Simulation summary

1. orthorhombic CoMn₂Sb [Imm2]: r2SCAN meta-GGA mean Mn on-site force constant 102 N/m, mean Co on-site force constant 55 N/m, mean Sb on-site force constant 146 N/m
2. A15 BiNb₃: r2SCAN meta-GGA mean Nb on-site force constant 166 N/m, mean Bi on-site force constant 193 N/m
3. DyAl3 [R-3m]: r2SCAN meta-GGA mean Dy on-site force constant 161 N/m, mean Al on-site force constant 98 N/m
4. triclinic V₂AgO₆ [P1̄]: r2SCAN meta-GGA mean Ag on-site force constant 177 N/m, mean V on-site force constant 519 N/m, mean O on-site force constant 225 N/m
5. Sc2Mo3O12 [Pbcn]: r2SCAN meta-GGA mean Sc on-site force constant 229 N/m, mean Mo on-site force constant 995 N/m, mean O on-site force constant 264 N/m
6. rhombohedral SrSc₃B₄O₁₂ [R32]: r2SCAN meta-GGA mean Sr on-site force constant 92 N/m, mean Sc on-site force constant 179 N/m, mean B on-site force constant 557 N/m, mean O on-site force constant 297 N/m
7. monoclinic SrGeS₂ [Pm]: r2SCAN meta-GGA mean Sr on-site force constant 80 N/m, mean Ge on-site force constant 117 N/m, mean S on-site force constant 94 N/m
8. CdS [Pmmn]: r²SCAN+rVV10 mean Cd on-site force constant 97 N/m, mean S on-site force constant 121 N/m
9. tetragonal AgYTe₂ [P4̄2₁m]: r²SCAN+rVV10 mean Ag on-site force constant 34 N/m, mean Y on-site force constant 97 N/m, mean Te on-site force constant 93 N/m
10. Na2Ag3Cl8 [C2/m]: r²SCAN+rVV10 mean Na on-site force constant 27 N/m, mean Ag on-site force constant 118 N/m, mean Cl on-site force constant 56 N/m
11. orthorhombic In₃Sc₇N₂ [Cmmm]: r2SCAN meta-GGA mean Sc on-site force constant 136 N/m, mean In on-site force constant 93 N/m, mean N on-site force constant 167 N/m
12. TlIn3S5 [C2/m]: r2SCAN meta-GGA mean Tl on-site force constant 18 N/m, mean In on-site force constant 125 N/m, mean S on-site force constant 107 N/m
13. cubic Pd₃SrO₄ [Pm3̄n]: r2SCAN meta-GGA mean Sr on-site force constant 161 N/m, mean Pd on-site force constant 287 N/m, mean O on-site force constant 195 N/m
14. cubic Cr₄MnZnSe₈ [F4̄3m]: r2SCAN meta-GGA mean Zn on-site force constant 84 N/m, mean Mn on-site force constant 109 N/m, mean Cr on-site force constant 171 N/m, mean Se on-site force constant 133 N/m
15. orthorhombic InBiBa₂Se₅ [Cmc2₁]: r²SCAN+rVV10 mean Ba on-site force constant 64 N/m, mean Bi on-site force constant 97 N/m, mean In on-site force constant 133 N/m, mean Se on-site force constant 81 N/m
16. hexagonal InMgY [P6̄2m]: r2SCAN meta-GGA mean Y on-site force constant 78 N/m, mean Mg on-site force constant 68 N/m, mean In on-site force constant 91 N/m
17. tetragonal In₂MgS₄ [I4̄2m]: r²SCAN+rVV10 mean Mg on-site force constant 115 N/m, mean In on-site force constant 167 N/m, mean S on-site force constant 132 N/m
18. rhombohedral PtAgSr₃O₆ [R3̄c]: r2SCAN meta-GGA mean Ag on-site force constant 83 N/m, mean Sr on-site force constant 106 N/m, mean Pt on-site force constant 706 N/m, mean O on-site force constant 147 N/m
19. orthorhombic CdMgSe₂ [Pmc2₁]: r²SCAN+rVV10 mean Mg on-site force constant 98 N/m, mean Cd on-site force constant 90 N/m, mean Se on-site force constant 115 N/m
20. BaAg2GeSeS3 [P1]: r²SCAN+rVV10 mean Ag on-site force constant 52 N/m, mean Ba on-site force constant 63 N/m, mean Ge on-site force constant 250 N/m, mean Se on-site force constant 118 N/m, mean S on-site force constant 121 N/m
21. cubic Bi₃TlF₁₀ [Fm3̄m]: r2SCAN meta-GGA mean Tl on-site force constant 26 N/m, mean Bi on-site force constant 199 N/m, mean F on-site force constant 65 N/m
22. orthorhombic Ni₄B₃: r2SCAN meta-GGA mean Ni on-site force constant 195 N/m, mean B on-site force constant 190 N/m
23. hexagonal Ga₂Co₃Sm [P6/mmm]: r2SCAN meta-GGA mean Sm on-site force constant 104 N/m, mean Co on-site force constant 118 N/m, mean Ga on-site force constant 125 N/m
24. monoclinic Bi₄Sc₂Ba₃ [C2/m]: r²SCAN+rVV10 mean Ba on-site force constant 47 N/m, mean Sc on-site force constant 96 N/m, mean Bi on-site force constant 71 N/m